Computed values

| Compound | Symmetry | Case | Theory | Result |
|---|---|---|---|---|
| CaHBr$_{2}$ | P-1 | Cl-on-Br substitution (site 2 of 2), 1 in 16 | HSE06 | calculated largest eigenvalue gap in the neighborhood of the Fermi level 6.441 eV; calculated E$_{LUMO}$ − E$_{HOMO}$ 6.441 eV |
| Pd$_{5}$HgP | P4/mmm | Au-on-Hg substitution, 1 in 4 | PET-MAD-S 1.6 (machine-learned potential) | substitution energy E$_{sub}$ 0.59 eV |